Pd₂Ge (space group No. 157) by HSE12 -> density of electronic states g(E) within roughly 0.4 eV on either side of the Fermi level 0.183 states/eV per atom